{"compound": "monoclinic Cl6 Hg1 Tl2 Zn1", "space_group": "C2/m, no. 12", "method": "r2SCAN + SOC", "valence-band spin splitting [meV]": 0.00, "k-linear spin-splitting coefficient of the valence band [eV Å]": 0.00, "conduction-electron spin splitting [meV]": 0.00, "linear spin-splitting coefficient of the conduction band [eV Å]": 0.00}
{"compound": "cubic Ca6 O1 Sn2", "space_group": "Fm-3m, no. 225", "method": "r²SCAN", "ratio of bulk to shear moduli (K/G)": 1.12, "longitudinal sound velocity [km/s]": 5.28, "transverse elastic wave velocity vt [km/s]": 3.37, "mean acoustic wave velocity [km/s]": 3.70, "Debye temperature [K]": 370, "lower limit of lattice thermal conductivity [W m-1 K-1]": 0.75}
{"compound": "rhombohedral Se6 Tl8 U1", "space_group": "R-3, no. 148", "method": "r2SCAN+rVV10", "⟨q_Bader⟩(Tl) [e]": 0.46, "⟨q_Bader⟩(U) [e]": 1.95, "⟨q_Bader⟩(Se) [e]": -0.94}
{"compound": "monoclinic K2Mo2O5(C2O4)2·2H2O", "space_group": "P2_1/c, no. 14", "method": "r2SCAN+U+rVV10", "electric field gradient Vzz at K [×10²¹ V/m²]": 0.99, "electric field gradient asymmetry η at the potassium nucleus": 0.78, "absolute value of the nuclear quadrupole coupling constant of potassium [MHz]": 1.45, "maximum potassium nuclear quadrupole resonance (NQR) frequency [MHz]": 0.793, "electric field gradient Vzz at Mo [×10²¹ V/m²]": -9.61, "electric field gradient asymmetry η at the molybdenum nucleus": 0.81}
{"compound": "tetragonal B2 Hf2 Nb1", "space_group": "P4/mbm, no. 127", "method": "r²SCAN", "total DOS at the Fermi energy calculated with SOC [per eV per atom]": 0.73, "atomisation energy per atom including spin-orbit effects [eV/atom]": 6.73}
{"compound": "monoclinic Cr2 Na3 S6 Ti1", "space_group": "C2/m, no. 12", "method": "r2SCAN + SOC", "μ_orb of Cr (spins ∥ b) [μB]": -0.018, "μ_orb of Ti (spins ∥ b) [μB]": -0.018, "orbital moment per Cr atom for M ∥ [1 0 −0.04] [μB]": -0.019, "orbital moment per Ti atom for M ∥ [1 0 −0.04] [μB]": -0.019}
{"compound": "trigonal Cr3 Ga1 Se6", "space_group": "P3m1, no. 156", "method": "r²SCAN", "saturation magnetisation μ_0M_s [T]": 0.48, "degree of spin polarisation at the Fermi energy [%]": 90}
{"compound": "monoclinic S2 Se3 Sn4", "space_group": "C2/m, no. 12", "method": "r2SCAN+rVV10", "remark": "metallic, and in good metals electrons carry most of the heat", "ratio of bulk to shear moduli (K/G)": 2.93, "longitudinal sound velocity [km/s]": 3.30, "transverse elastic wave velocity vt [km/s]": 1.60, "mean acoustic wave velocity [km/s]": 1.80, "Debye temperature [K]": 180, "lower limit of lattice thermal conductivity [W m-1 K-1]": 0.41}
{"compound": "hexagonal Ni3 Y5", "space_group": "P6_3/mcm, no. 193", "method": "r²SCAN", "minimum yttrium–nickel bond distance d_min [Å]": 2.86}
{"compound": "triclinic Na1 P15", "space_group": "P-1, no. 2", "method": "r2SCAN+rVV10", "hole effective mass along a direction 9° from [110] [m_e]": 1.5, "hole effective mass along a direction 6° from [1−1−1] [m_e]": 2.0, "hole effective mass along a direction 16° from [1−11] [m_e]": 8.8}
{"compound": "hexagonal Fe3 Mo1 Sc2", "space_group": "P6_3/mmc, no. 194", "method": "r²SCAN", "spectral extent of optical hyperbolicity [eV]": 0.00, "absorptive part ε2 of the interband dielectric function averaged from 800 to 2500 nm": 45}
{"compound": "monoclinic Au3 Mg1 Zn1", "space_group": "P2_1/m, no. 11", "method": "r²SCAN", "ωp [eV]": 7.05, "rms band velocity at the Fermi level [×10⁵ m/s]": 11.6, "product of resistivity and mean free path [×10⁻¹⁶ Ω m²]": 11.8, "lowest plasma frequency ωp [eV]": 5.99, "largest intraband plasma frequency [eV]": 7.74, "ρλ product along the best axis [×10⁻¹⁶ Ω m²]": 9.92}